DFT results

We ran HSE06 on r2SCAN geometries on an O atom (bonded to 3 Ga; 3.73 Å from the defect) at an O vacancy holding two H (charge 0; as two H on metals; the missing O was bonded to 3 In and 1 Zn; nearest metals Zn at 2.1 Å, In at 2.2 Å, In at 2.3 Å, In at 2.5 Å and Zn at 3.1 Å) in amorphous 4:2:3 indium-gallium-zinc oxide (remark: such values missed their lab check; a learned potential made the glass) and found that its ¹⁷O quadrupolar coupling constant C_Q is 4.97 MHz.

When an O atom (bonded to 3 In at 2.04 to 2.18 Å) in In-Ga-O in the amorphous phase (In:Ga at. ratio 1:1) (no defects, quench #2) is calculated with HSE06 on r2SCAN geometries (remark: such values missed their lab check; a learned potential made the glass; the sign means little, as η is near 1), the ¹⁷O quadrupolar coupling constant C_Q is 5.66 MHz.